First-principles data

1. BaAlSi4O3N5 (Cmc21): r2SCAN shifted to the HSE06 gap refractive index in the long-wavelength limit 1.83, electronic contribution to the dielectric constant 3.35, n(589 nm) 1.86, long-wavelength refractive-index anisotropy 0.054, Δn at 589 nm 0.060, Abbe number 46
2. Pu<sub>2</sub>UTl<sub>2</sub>Se<sub>6</sub> (C2/m): r2SCAN+rVV10 shifted to the HSE06 gap refractive index in the long-wavelength limit 2.60, electronic contribution to the dielectric constant 6.78, n(589 nm) 3.30, long-wavelength refractive-index anisotropy 0.295, Δn at 589 nm 1.041, absorption threshold for vertical transitions at α = 1 μm⁻¹ 1.98 eV
3. H2 Mn1 S2 (C2/m): r2SCAN+rVV10 shifted to the HSE06 gap refractive index in the long-wavelength limit 2.98, electronic contribution to the dielectric constant 8.87, n(589 nm) 3.04, long-wavelength refractive-index anisotropy 0.900, Δn at 589 nm 1.067, absorption threshold for vertical transitions at α = 1 μm⁻¹ 1.43 eV
4. YFrS<sub>2</sub> (R-3m): r2SCAN+rVV10 shifted to the HSE06 gap refractive index in the long-wavelength limit 2.20, electronic contribution to the dielectric constant 4.84, n(589 nm) 2.30, long-wavelength refractive-index anisotropy 0.036, Δn at 589 nm 0.040, Abbe number 15
5. Os<sub>2</sub>Sr<sub>3</sub>O<sub>10</sub> (C2/m): r2SCAN shifted to the HSE06 gap refractive index in the long-wavelength limit 2.63, electronic contribution to the dielectric constant 6.92, n(589 nm) 4.10, long-wavelength refractive-index anisotropy 0.738, Δn at 589 nm 3.187, absorption threshold for vertical transitions at α = 1 μm⁻¹ 1.57 eV
6. MgLiSbO<sub>4</sub> (Imma): r2SCAN shifted to the HSE06 gap refractive index in the long-wavelength limit 1.76, electronic contribution to the dielectric constant 3.09, n(589 nm) 1.78, long-wavelength refractive-index anisotropy 0.063, Δn at 589 nm 0.067, Abbe number 45
7. C7H7CuINO (P212121): r2SCAN+rVV10 shifted to the HSE06 gap refractive index in the long-wavelength limit 1.95, electronic contribution to the dielectric constant 3.81, n(589 nm) 2.11, long-wavelength refractive-index anisotropy 0.206, Δn at 589 nm 0.439, absorption threshold for vertical transitions at α = 1 μm⁻¹ 1.51 eV
8. InRb<sub>3</sub>Br<sub>4</sub> (I4/mmm): r2SCAN+rVV10 shifted to the HSE06 gap refractive index in the long-wavelength limit 1.81, electronic contribution to the dielectric constant 3.27, n(589 nm) 1.89, long-wavelength refractive-index anisotropy 0.038, Δn at 589 nm 0.071, Abbe number 12
9. Li4TiTe3O12 (P2): r2SCAN shifted to the HSE06 gap refractive index in the long-wavelength limit 2.02, electronic contribution to the dielectric constant 4.10, n(589 nm) 2.09, long-wavelength refractive-index anisotropy 0.109, Δn at 589 nm 0.120, Abbe number 20
10. PuTmBaO<sub>6</sub> (P-31c): r2SCAN shifted to the HSE06 gap refractive index in the long-wavelength limit 2.03, electronic contribution to the dielectric constant 4.13, n(589 nm) 2.12, long-wavelength refractive-index anisotropy 0.133, Δn at 589 nm 0.155, Abbe number 14
11. ULaSr<sub>2</sub>S<sub>6</sub> (P2<sub>1</sub>/c): r2SCAN+rVV10 shifted to the HSE06 gap refractive index in the long-wavelength limit 2.34, electronic contribution to the dielectric constant 5.47, n(589 nm) 2.48, long-wavelength refractive-index anisotropy 0.029, Δn at 589 nm 0.036, absorption threshold for vertical transitions at α = 1 μm⁻¹ 3.13 eV
12. CeHTe (P6<sub>3</sub>/mmc): r2SCAN shifted to the HSE06 gap refractive index in the long-wavelength limit 2.64, electronic contribution to the dielectric constant 6.96, n(589 nm) 2.81, long-wavelength refractive-index anisotropy 0.065, Δn at 589 nm 0.068, absorption threshold for vertical transitions at α = 1 μm⁻¹ 2.62 eV
13. zinc-blende ZnPo: r2SCAN+rVV10 shifted to the HSE06 gap refractive index in the long-wavelength limit 3.31, electronic contribution to the dielectric constant 11.0, n(589 nm) 3.62, absorption threshold for vertical transitions at α = 1 μm⁻¹ 0.59 eV, calculated E<sub>onset</sub> − E<sub>g</sub> 0.05 eV, absorption threshold for vertical transitions at α = 10 μm⁻¹ 2.16 eV
14. ZrLa<sub>2</sub>N<sub>2</sub>Se<sub>2</sub> (I4/mmm): r2SCAN shifted to the HSE06 gap refractive index in the long-wavelength limit 2.86, electronic contribution to the dielectric constant 8.17, n(589 nm) 3.11, long-wavelength refractive-index anisotropy 0.024, Δn at 589 nm 0.153, absorption threshold for vertical transitions at α = 1 μm⁻¹ 1.61 eV
15. Sb<sub>2</sub>S<sub>3</sub> (R-3m): r2SCAN+rVV10 shifted to the HSE06 gap refractive index in the long-wavelength limit 4.13, electronic contribution to the dielectric constant 17.0, n(589 nm) 5.23, long-wavelength refractive-index anisotropy 0.341, Δn at 589 nm 1.571, absorption threshold for vertical transitions at α = 1 μm⁻¹ 1.17 eV [lab value: Sb2S3 (Pnma): electronic permittivity = 7.2 (in the basal plane, 320 K, infrared reflectance); Sb2S3 (amorphous): refractive index = 3.148 (at 633 nm, ellipsometry); Sb2S3 (stibnite, Pnma): size of the birefringence = 0.22 (single crystal, at 656 nm, difference of two measured principal indices)]
16. C2H5NaO6P2Zn (P21/c): r2SCAN+rVV10 shifted to the HSE06 gap refractive index in the long-wavelength limit 1.59, electronic contribution to the dielectric constant 2.54, n(589 nm) 1.61, long-wavelength refractive-index anisotropy 0.027, Δn at 589 nm 0.028, Abbe number 69
17. NpLiF<sub>5</sub> (C2/c): r2SCAN shifted to the HSE06 gap refractive index in the long-wavelength limit 1.45, electronic contribution to the dielectric constant 2.10, n(589 nm) 1.46, long-wavelength refractive-index anisotropy 0.029, Δn at 589 nm 0.030, Abbe number 70
18. C<sub>17</sub>H<sub>12</sub>FN<sub>3</sub>OS<sub>2</sub> (P-1): r2SCAN+rVV10 shifted to the HSE06 gap refractive index in the long-wavelength limit 1.88, electronic contribution to the dielectric constant 3.54, n(589 nm) 1.95, long-wavelength refractive-index anisotropy 0.286, Δn at 589 nm 0.348, Abbe number 17
19. SbO<sub>2</sub> (Pna2<sub>1</sub>): r2SCAN shifted to the HSE06 gap refractive index in the long-wavelength limit 2.14, electronic contribution to the dielectric constant 4.57, n(589 nm) 2.21, long-wavelength refractive-index anisotropy 0.104, Δn at 589 nm 0.122, Abbe number 22 [lab value: refractive index = 2 (cervantite, at 589 nm, single value listed)]
20. RuGd<sub>2</sub>O<sub>6</sub> (C2/c): r2SCAN shifted to the HSE06 gap refractive index in the long-wavelength limit 2.34, electronic contribution to the dielectric constant 5.50, n(589 nm) 2.54, long-wavelength refractive-index anisotropy 0.142, Δn at 589 nm 0.198, absorption threshold for vertical transitions at α = 1 μm⁻¹ 2.35 eV
21. RuGdSr<sub>2</sub>O<sub>6</sub> (I4/m): r2SCAN shifted to the HSE06 gap refractive index in the long-wavelength limit 2.24, electronic contribution to the dielectric constant 5.03, n(589 nm) 2.39, long-wavelength refractive-index anisotropy 0.000, Δn at 589 nm 0.004, absorption threshold for vertical transitions at α = 1 μm⁻¹ 3.04 eV
22. TaInPdO<sub>6</sub> (P4<sub>2</sub>nm): r2SCAN shifted to the HSE06 gap refractive index in the long-wavelength limit 2.49, electronic contribution to the dielectric constant 6.18, n(589 nm) 2.67, long-wavelength refractive-index anisotropy 0.161, Δn at 589 nm 0.174, absorption threshold for vertical transitions at α = 1 μm⁻¹ 2.77 eV
23. C2H5AgN2O5 (P2_1/c): r2SCAN+rVV10 shifted to the HSE06 gap refractive index in the long-wavelength limit 1.73, electronic contribution to the dielectric constant 2.99, n(589 nm) 1.76, long-wavelength refractive-index anisotropy 0.146, Δn at 589 nm 0.156, Abbe number 37
24. NpMgRbBr<sub>6</sub> (P-31c): r2SCAN+rVV10 shifted to the HSE06 gap refractive index in the long-wavelength limit 1.70, electronic contribution to the dielectric constant 2.89, n(589 nm) 1.73, long-wavelength refractive-index anisotropy 0.036, Δn at 589 nm 0.042, Abbe number 38
25. Ti<sub>2</sub>Lu<sub>2</sub>O<sub>7</sub> (C2/m): r2SCAN shifted to the HSE06 gap refractive index in the long-wavelength limit 1.94, electronic contribution to the dielectric constant 3.77, n(589 nm) 1.98, long-wavelength refractive-index anisotropy 0.029, Δn at 589 nm 0.033, Abbe number 35
26. SrLi<sub>2</sub>SiO<sub>4</sub> (I-42m): r2SCAN shifted to the HSE06 gap refractive index in the long-wavelength limit 1.67, electronic contribution to the dielectric constant 2.78, n(589 nm) 1.68, long-wavelength refractive-index anisotropy 0.019, Δn at 589 nm 0.020, Abbe number 67
27. FeLi<sub>4</sub>AsO<sub>6</sub> (C2): r2SCAN+U shifted to the HSE06 gap refractive index in the long-wavelength limit 1.88, electronic contribution to the dielectric constant 3.54, n(589 nm) 1.92, long-wavelength refractive-index anisotropy 0.080, Δn at 589 nm 0.092, Abbe number 30
28. Li2RuF6 (P42/mnm): r2SCAN shifted to the HSE06 gap refractive index in the long-wavelength limit 1.62, electronic contribution to the dielectric constant 2.64, n(589 nm) 1.65, long-wavelength refractive-index anisotropy 0.034, Δn at 589 nm 0.036, absorption threshold for vertical transitions at α = 1 μm⁻¹ 3.54 eV
29. PuCdBaO<sub>5</sub> (C2/c): r2SCAN shifted to the HSE06 gap refractive index in the long-wavelength limit 2.07, electronic contribution to the dielectric constant 4.28, n(589 nm) 2.22, long-wavelength refractive-index anisotropy 0.108, Δn at 589 nm 0.310, absorption threshold for vertical transitions at α = 1 μm⁻¹ 2.55 eV
30. Sr2Cu(PO4)2 (C2/m): r2SCAN shifted to the HSE06 gap refractive index in the long-wavelength limit 1.63, electronic contribution to the dielectric constant 2.65, n(589 nm) 1.65, long-wavelength refractive-index anisotropy 0.073, Δn at 589 nm 0.091, Abbe number 44
31. Rb4AgCu3F12 (I4/mmm): r2SCAN shifted to the HSE06 gap refractive index in the long-wavelength limit 3.06, electronic contribution to the dielectric constant 9.39, n(589 nm) 1.09, long-wavelength refractive-index anisotropy 0.825, Δn at 589 nm 0.306, absorption threshold for vertical transitions at α = 1 μm⁻¹ 0.52 eV
32. InScNa<sub>2</sub>S<sub>4</sub> (P2/m): r2SCAN shifted to the HSE06 gap refractive index in the long-wavelength limit 2.35, electronic contribution to the dielectric constant 5.54, n(589 nm) 2.51, long-wavelength refractive-index anisotropy 0.161, Δn at 589 nm 0.232, absorption threshold for vertical transitions at α = 1 μm⁻¹ 2.80 eV